Calculated properties

## amorphous InGaZnO$_{4}$ cooled from the melt at 3 K/ps, O atom (bonded to 1 Ga and 2 Zn; 2.74 Å from the defect) at interstitial H (charge -1; as a hydroxyl; nearest metals Ga at 2.4 Å, Zn at 2.5 Å, Ga at 2.5 Å, Zn at 2.7 Å and Zn at 2.8 Å)
r²SCAN results
remark: not checked against measurements; a learned potential made the glass; it may ionize in a larger cell; metals trap two of the electrons, and in HSE06 such forms are almost never as stable as charge +1; includes a lasting rearrangement of the glass; without the cell's charged background, about 0.2 eV higher per unit of positive charge; with the core hole its sign may differ
initial-state O 1s core-level shift (CLS) from the mean O binding energy in the defect-free film: -0.31 eV
initial-state O 1s core-level binding energy shift relative to the same atom in the defect-free structure: -0.19 eV

## β-Si$_{3}$N$_{4}$(0001) surface bearing 6.0 OH and 6.0 NH per square nanometer, ordered monolayer of the silanetriol C18H40O3Si (O-H* + R-Si(OH)3 → O-Si(OH)2R* + H2O, R = octadecyl), grafting density 4 molecules/nm², 2 per simulation cell
optB88-vdW on rev-vdW-DF2 geometries results
remark: not checked against measurements; the silanes aren't cross-linked
per-molecule reaction energy ΔE$_{r}$ (from the uncoated surface and gaseous reactant, ΔE$_{r}$ < 0 favorable): -2.48 eV